Relaxed structures from a DFT study of interstitial B in InAlP2 (P-4m2)

They can include metastable forms and reference structures, such as a clean host or a free molecule. Learned potentials proposed many of the starting structures, and made any amorphous part.

A periodic cell (Al12BIn12P24, charge +2, atomic moments summing to 0.5 μB), relaxed in r2SCAN:
49
Lattice="-4.0164 -8.0328 -5.6938 4.0164 -8.0328 5.6938 -8.0328 4.0164 5.6938" pbc="T T T"
P -3.986 -6.335 -4.033
B -3.515 -8.106 -3.255
Al -6.104 -6.12 -2.822
P -2.176 -8.098 -1.741
P -2.014 -12.212 -1.568
P -6.031 -4.093 -1.596
P -2.03 -4.008 -1.564
P -6.09 -8.109 -1.542
In -4.099 -8.109 0.009
In -8.034 -4.092 -0.03
In -4.05 -4.092 -0.022
P -0.044 -10.172 1.452
P -4.011 -10.136 1.489
P -8.005 -6.108 1.503
P -4.015 -6.098 1.511
P -0.04 -6.056 1.455
P -7.994 -2.06 1.482
P -4.018 -2.075 1.507
P 0.034 -1.839 1.67
Al -6.022 -10.123 2.759
Al -2.028 -10.131 2.797
Al -9.921 -6.232 2.835
Al -6.016 -6.121 2.801
Al -2.02 -6.1 2.797
Al -6.016 -2.073 2.797
Al -9.918 -1.944 2.819
Al -2.08 -2.061 2.872
P -5.966 -12.136 4.039
P 1.912 -8.119 4.026
P -5.992 -8.141 4.071
P -1.995 -8.115 4.06
P -6.03 -4.097 4.059
P -2.009 -4.099 4.081
P -6.014 -0.056 4.079
In -7.981 -8.168 5.599
In -3.984 -8.093 5.617
In -7.982 -4.099 5.632
In -4.02 -4.097 5.63
In -0.027 -4.104 5.649
In -8.001 -0.036 5.6
In -0.034 -8.115 5.658
In -4.061 -0.095 5.684
P -4.024 -6.1 7.175
P -0.001 -6.107 7.183
P -4.033 -2.109 7.196
Al -6.042 -6.097 8.429
Al -6.045 -2.101 8.442
Al -2.01 -6.111 8.452
In -4.037 -4.102 11.064

A periodic cell (Al12BIn12P24, atomic moments summing to 0.4 μB), relaxed in r2SCAN with forces of up to 0.12 eV/Å left:
49
Lattice="-4.0164 -8.0328 -5.6938 4.0164 -8.0328 5.6938 -8.0328 4.0164 5.6938" pbc="T T T"
B -4.317 -8.024 -4.379
P -4.003 -6.238 -3.851
Al -1.962 -10.056 -2.67
Al -6.075 -6.033 -2.725
Al -1.951 -5.992 -2.678
P -2.007 -12.146 -1.518
P -6.113 -3.989 -1.489
P -2.045 -3.93 -1.48
P -6.089 -8.016 -1.437
P -1.988 -8.019 -1.446
In -4.031 -7.996 0.035
In -4.086 -3.999 0.043
In -0.021 -12.341 0.054
In 0 -8.035 0.084
In -8.133 -4.003 0.068
In -0.04 -3.729 0.066
P -0.089 -10.2 1.452
P -4.001 -10.038 1.515
P -0.103 -5.879 1.459
P -8.085 -6.015 1.612
P -4.063 -6.008 1.596
P -8.071 -1.98 1.59
P -4.03 -1.993 1.6
P 0.006 -1.782 1.845
Al 1.897 -5.955 2.698
Al -6.013 -10.013 2.754
Al -2.027 -10.06 2.856
Al -6.07 -6.028 2.89
Al -2.039 -6.023 2.861
Al -6.061 -1.994 2.882
Al -2.066 -1.975 2.967
P 1.693 -8.06 3.728
P -5.916 -12.07 3.927
P -6.073 -8.081 4.144
P -1.989 -8.048 4.139
P -6.063 -4.011 4.172
P -2.039 -4.038 4.169
P -6.086 0.039 4.163
In -4.024 -8.066 5.645
In 0.063 -8.069 5.687
In -4.046 -4.033 5.699
In -0.018 -4.034 5.694
In -4.094 0.029 5.741
P -4.039 -6.066 7.205
P 0.052 -6.059 7.212
P -4.06 -2.011 7.23
Al -6.119 -6.136 8.384
Al -1.98 -6.087 8.435
In -4.183 -4.027 10.562
